Calculated properties

Formula  Functional  Remark  Density [g/cm³]
amorphous TaHfOx (Ta:Hf = 64:36)  r2SCAN+rVV10  a learned potential made the glass  7.81